DFT results

TaCoTe$_{2}$ [P2$_{1}$/c], substitutional Se on the Te site (SeTe) (5-fold site), 1 in 16 by SevenNet-0 (machine-learned potential) (remark: doubtful: it includes the strain energy of another functional's geometry) → ΔE$_{sub}$ -0.56 eV
(110) Ti$_{3}$Pt$_{5}$ surface [P4/mmm], 11.7 Å film by r2SCAN → DOS within ~0.2 eV of E$_{F}$ 0.641 states/eV per atom
RuPdAs [F$\bar{4}$3m] by GAM (remark: doubtful: it includes the strain energy of another functional's geometry) → formation enthalpy -0.03 eV atom⁻¹
SrCuCo2F8 [Cmmm], (010) surface, 10.8 Å film by r2SCAN+rVV10 → VBM depth below vacuum 5.59 eV
LaRhSi$_{3}$ [I4mm] by LAK → DOS within ~0.4 eV of E$_{F}$ 0.311 states/eV per atom
CaPd$_{2}$Au$_{10}$ [P$\bar{1}$], neutral Au monovacancy (VAu) (14-fold site), 26-atom cell, from the pure elements by r2SCAN → defect formation enthalpy ΔH$_{f}$ 0.64 eV
monoclinic scandium oxyfluoride by GLLB-SC → computed E$_{g}$^dir 7.817 eV
Zr2Rh2In [P4/mbm], neutral Rh-on-In antisite, 30-atom cell, from the pure elements by BEEF-vdW (remark: doubtful: it includes the strain energy of another functional's geometry) → defect formation enthalpy ΔH$_{f}$ -0.04 eV
PtNi$_{3}$ [R$\bar{3}$m] by r2SCAN (remark: doubtful: a label or description may not fit the structure that was computed) → C$_{11}$ 359.3 GPa, C$_{12}$ 165.3 GPa, C$_{13}$ 144.9 GPa, C$_{33}$ 372.0 GPa, C$_{44}$ 80.58 GPa
W$_{8}$Sn [I4/mmm] by PBEsol → DOS within ~0.4 eV of E$_{F}$ 0.421 states/eV per atom
orthorhombic Co1 O4 Sn1 Zn1 [Imma, #74], neutral Sn-on-Co antisite defect, 28-atom host supercell by PBEsol (remark: doubtful: the moment doesn't fit the electron count, so bands are partly filled on this k-mesh) → DOS within ~0.4 eV of E$_{F}$ 0.354 states/eV per atom, DOS spin polarization near E$_{F}$ -84.51 %, net spin magnetization integrated over the cell 7.711 Bohr magnetons, maximum local spin moment 2.341 Bohr magnetons
LaRhNP [P4/nmm] by mBEEF (remark: doubtful: it includes the strain energy of another functional's geometry) → formation enthalpy -1.37 eV atom⁻¹
Cd$_{3}$Zn$_{3}$SeTe$_{5}$ [P1], substitutional In on the Cd site (InCd) (site 2 of 3), 1 in 6 by r2SCAN → lattice constant a 4.431 angstrom, b-axis length 7.755 angstrom, lattice parameter c 11.72 angstrom, average nearest-neighbor distance at the 4-coordinate dopant site 2.883 angstrom, ΔV/V (per-atom volumes) 1.000 %
ilmenite NiTiO3 [R-3], Ir substituting for Ti, 1 in 8 by DD-r2SCANH (remark: not the ground state) → net spin magnetization integrated over the cell 15 Bohr magnetons, maximum local spin moment 1.692 Bohr magnetons
CoAg2Cu2 [I4/mmm], (101) surface, 8.1 Å film by r2SCAN → net magnetic moment μ 0.39 μB per atom
B$_{2}$NP [P$\bar{4}$m2] by TPSS (remark: doubtful: it includes the strain energy of another functional's geometry) → formation enthalpy -0.35 eV atom⁻¹
Pb3Sn2Se5 [Immm], (001) surface, 10.7 Å film by HSE06 → EA 4.61 eV
beta-gallium selenide [P6$_{3}$/mmc], substitutional Au on the Ga site (AuGa), 1 in 16 by HSE06+D3(BJ) (remark: doubtful: it includes the strain energy of another functional's geometry) → ΔE$_{sub}$ 2.61 eV
V$_{6}$Au [R$\bar{3}$] by HSE06 (remark: doubtful: it includes the strain energy of another functional's geometry) → formation enthalpy -0.08 eV atom⁻¹
(100) Fe$_{4}$Pt$_{2}$Pd$_{3}$ surface [C2/m], 8.0 Å film by r2SCAN+rVV10 (remark: doubtful: it includes the strain energy of another functional's geometry) → surface energy γ 2.41 J m⁻²
Sc$_{4}$N$_{2}$Te$_{3}$ [Pnma] by PBEsol → formation enthalpy -1.49 eV atom⁻¹
(001) MgIn$_{8}$ surface [I4/mmm], 7.3 Å film by HSE06 (remark: doubtful) → computed energy gap 0.36 eV
Hf$_{4}$IrAs [P4/mcc], substitutional P on the As site (PAs), 1 in 4 by HSE06 → ΔE$_{sub}$ -0.34 eV
La2RhSn4 [Amm2], (110) surface, 8.1 Å film by r2SCAN → average distance from each atom to its closest neighbor 2.820 angstrom, slab thickness between the outermost nuclei 6.735 angstrom, shortest interatomic distance d$_{min}$ 2.546 angstrom